Simulation summary

* Ag atom inserted into amorphous Si3N4, charge state q = -1, electron chemical potential at midgap, average over the cells' most stable sites: PBEsol on r2SCAN geometries (remark: not checked against measurements; a learned potential made the glass; the guest binds to a flaw of the glass in some cells) solution energy (against bulk Ag) 1.82 eV, solution energy (against a free Ag atom) -1.26 eV
* glassy GeSe, one He atom, most favorable site in one cell, center to nearest glass atom 2.96 Å before insertion, shortest contact after insertion 3.08 Å for He–Se: rev-vdW-DF2 on r2SCAN+rVV10 geometries (remark: not checked against measurements; a learned potential made the glass) solution energy (from the free gas, negative if bound) 0.07 eV
* Ni2Si (#62), Pd substituting for Ni (Pd_Ni), most favorable crystallographically distinct site, rich conditions limited only by the pure elements or spontaneous vacancies, no other intermetallics or compounds included: DFT (r2SCAN) (remark: not checked against measurements) solution energy (Ni-rich, Pd from bulk Pd) 0.20 eV, solution energy (Si-rich, Pd from bulk Pd) -0.59 eV
* glassy As2Se3, one CO2 molecule, most favorable site in one cell, center to nearest glass atom 2.37 Å before insertion, shortest contact after insertion 2.97 Å for O–As: r2SCAN on r2SCAN+rVV10 geometries (remark: not checked against measurements; a learned potential made the glass) solution energy (from the free gas, negative if bound) 0.27 eV
* TaN (P-62m), interstitial Fe: DFT (r2SCAN) (remark: not checked against measurements; may not be converged with the cell's size) solution energy (against bulk Fe) 6.72 eV
* RuTi (#221), C in an interstitial position (C_i), most stable position, C coordination: 2 Ru + 4 Ti, C precursor: CH4, by-product: H2: DFT (r2SCAN) (remark: not checked against measurements) solution energy (without zero-point energy) 2.80 eV, solution energy (with zero-point energy) 2.25 eV
* glassy GeS2, one CH4 molecule, most favorable site in one cell, center to nearest glass atom 3.77 Å before insertion, shortest contact after insertion 3.24 Å for H–S: rev-vdW-DF2 on r2SCAN+rVV10 geometries (remark: not checked against measurements; a learned potential made the glass) solution energy (from the free gas, negative if bound) -0.35 eV
* Au atom inserted into amorphous Ta39Al14N47, largest-void insertion with ionic relaxation, mean of the per-site values: RPBE on r2SCAN geometries (remark: not checked against measurements; a learned potential made the glass) solution energy (against bulk Au) 1.90 eV
* TiTaN2 (#141), Ag substituting for Ti (Ag_Ti), atomically ordered alloy: RPBE on r2SCAN geometries (remark: not checked against measurements) solution energy (against bulk Ag and bulk Ti) 5.39 eV
* Rh atom inserted into amorphous ZrSiO4, charge state q = +2, electron chemical potential at midgap, average over the cells' most stable sites: r2SCAN+rVV10 on r2SCAN geometries (remark: not checked against measurements; a learned potential made the glass) solution energy (against bulk Rh) 2.20 eV, solution energy (against a free Rh atom) -3.59 eV
* Ta2AlC (P63/mmc), Li on Ta's site: RPBE on r2SCAN geometries (remark: not checked against measurements) solution energy (against bulk Li and bulk Ta) 1.37 eV
* Ti2CN (I41/amd), Bi on N's site, an ordered alloy: optB86b-vdW on r2SCAN geometries (remark: not checked against measurements) solution energy (against bulk Bi and N2) 11.46 eV